Computed values

Heusler TaCo₂Al, (110) surface plane, 8.3 Å slab by DFT-LDA (remark: doubtful: it includes the strain energy of another functional's geometry) => γ_surf 2.44 J m-2
SrPtZn (Pnma), (010) surface, 6.7 Å film by r2SCAN meta-GGA => γ_surf 0.92 J m-2
Pb₂STe (C2/m, monoclinic), (001) surface plane, 7.2 Å slab by DFT (PBEsol) => γ_surf 0.42 J m-2
Na2TlAs (P21/m), (010) surface, 6.8 Å film by optPBE-vdW (remark: doubtful: it includes the strain energy of another functional's geometry) => γ_surf 0.42 J m-2
TaRhP (Pnma), (001) surface, 14.3 Å film by HISS (remark: doubtful: it includes the strain energy of another functional's geometry) => γ_surf 2.52 J m-2
BiIn₂GaS₆ (P2₁/m, monoclinic), (010) surface plane, 5.7 Å slab by HSE06 hybrid DFT => γ_surf 0.43 J m-2
Nb₂In₅ (P4/mbm, tetragonal), (100) surface plane, 10.0 Å slab by DFT (PBEsol) => γ_surf 1.45 J m-2
Ti₄TaRu₃Al₂ (P4mm, tetragonal), (110) surface plane, 8.5 Å slab by r2SCAN meta-GGA => γ_surf 2.07 J m-2
Y3AsS2 (P-3m1), (11-20) surface, 9.8 Å film by HSE12 (remark: doubtful: it includes the strain energy of another functional's geometry) => γ_surf 1.22 J m-2
Na₂ThF₆ (P3̄1m, trigonal), (112̄0) surface plane, 11.3 Å slab by r2SCAN meta-GGA => γ_surf 0.46 J m-2
SrSc₄Zn₅ (P4/mmm, tetragonal), (110) surface plane, 7.2 Å slab by SevenNet-0 (machine-learned potential) => γ_surf 0.83 J m-2
Al₂B₃As₃Sb₂ (Imm2, orthorhombic), (010) surface plane, 5.6 Å slab by PET-MAD-S 1.6 (machine-learned potential) (remark: doubtful: the cells may differ in a second way, such as a distortion that only some of them made, so their differences needn't come from the stated change) => γ_surf 0.85 J m-2
SrSn₅Te₆ (C2/m, monoclinic), (010) surface plane, 6.7 Å slab by SevenNet-0 (machine-learned potential) => γ_surf 0.31 J m-2
CsYSnCl₆ (P312, trigonal), (112̄0) surface plane, 3.6 Å slab by DFT (PBEsol) => γ_surf 0.18 J m-2
ScPtIn₂ (I4/mmm, tetragonal), (100) surface plane, 9.0 Å slab by HSE06 hybrid DFT (remark: doubtful: it includes the strain energy of another functional's geometry) => γ_surf 0.95 J m-2
Zn₂Sn₂GeO₈ (C2/m, monoclinic), (100) surface plane, 5.2 Å slab by AM05 (remark: doubtful: it includes the strain energy of another functional's geometry) => γ_surf 0.36 J m-2
NiAu₂Sb₆ (P3̄1m, trigonal), (112̄0) surface plane, 10.2 Å slab by DFT (PBEsol) => γ_surf 0.68 J m-2
tetragonal pentavanadium trisilicide, (101) surface plane, 6.3 Å slab by r2SCAN meta-GGA => γ_surf 2.51 J m-2
BaInP (Pnma, orthorhombic), (100) surface plane, 7.6 Å slab by SG4 (remark: doubtful: it includes the strain energy of another functional's geometry) => γ_surf 0.78 J m-2
HfPd5In4 (P4/mmm), (110) surface, 7.0 Å film by HSE06 hybrid DFT (remark: doubtful: it includes the strain energy of another functional's geometry) => γ_surf 1.01 J m-2
LaY₄Al₅ (P4/mmm, tetragonal), (110) surface plane, 10.2 Å slab by PET-OMat-S (machine-learned potential) => γ_surf 0.98 J m-2
Sc2SbTe (R3m), (11-20) surface, 8.1 Å film by PET-OMat-S (machine-learned potential) => γ_surf 0.73 J m-2
BaIr (P63/mmc), (11-20) surface, 7.9 Å film by HSE06 hybrid DFT (remark: doubtful: it includes the strain energy of another functional's geometry) => γ_surf 0.81 J m-2
Li₃CeSb₂ (P3̄m1, trigonal), (101̄0) surface plane, 7.9 Å slab by DFT (PBEsol) => γ_surf 1.00 J m-2